First-principles data

We ran transition-state theory on rev-vdW-DF2//r2SCAN+rVV10 on the reaction O-H* + MoCl5 → O-MoCl4* + HCl at a full inhibitor layer of aniline (bound by aniline + OH* → C6H6N* + H2O; 2.7 per nm²) on a-MoO<sub>3</sub> with 4.1 OH/nm² (Mo native oxide model) (1.46 nm² supercell, gas pressure 10 Pa) (remark: not checked against measurements; a higher saddle may lie on the way; a structure isn't fully relaxed; from a constrained structure, not a true saddle; one patch of a glass that a learned potential made; with estimated vibrations) and found that its base-10 logarithm of the per-site net rate in s⁻¹ at 250 °C, assuming no competing reactions is 2.6, its base-10 logarithm of the per-site net rate in s⁻¹ at 400 °C, assuming no competing reactions is 1.9 and its base-10 logarithm of the per-site net rate in s⁻¹ at 550 °C, assuming no competing reactions is 1.5.
We ran PBE0-D3(BJ)/SMD//B3LYP-D4 with no outer waters on the aqueous conversion of [MoO2F(OH)3]³⁻ (distorted octahedral, doublet) to [MoO3F(OH)]³⁻ (trigonal bipyramidal, doublet) (balanced with H2O(l)) (remark: not checked against measurements) and found that its standard free energy change ΔG° at 25 °C is 12.8 kJ/mol.
We ran r²SCAN on an O atom (bonded to 4 Ga; 2.65 Å from the defect) at interstitial H (charge -1; as H on metal; nearest metals Ga at 1.6 Å, Ga at 2.0 Å, Ga at 2.7 Å, Ga at 2.8 Å and Ga at 3.2 Å) in Ga<sub>2</sub>O<sub>3</sub> in the amorphous phase (remark: not checked against measurements; a learned potential made the glass; usually not the lowest form at this charge; without the cell's charged background, about 0.2 eV higher per unit of positive charge; with the core hole its sign may differ) and found that its O 1s binding energy shift in the initial-state approximation, relative to the O mean in the pristine film is 0.19 eV and its O 1s binding energy shift in the initial-state approximation, relative to the same atom without the defect is 0.13 eV.
When SrTiO<sub>3</sub> (perovskite, 8 f.u. cell, 4 Ba in place of Sr) (monoclinic Cc, single special quasirandom structure at zero stress, pseudocubic axes a ≤ b ≤ c) is calculated with PBEsol on r2SCAN+rVV10 geometries (remark: not checked against measurements), the mean Ti Born charge Z* parallel to a is 6.74 e, the avg. Ti Born effective charge (BEC, bb component) is 6.74 e, the average Born effective charge of Ti along the c axis is 6.61 e, the mean O Born charge Z* parallel to a is -3.14 e, the avg. O Born effective charge (BEC, bb component) is -3.14 e and the average Born effective charge of O along the c axis is -3.10 e.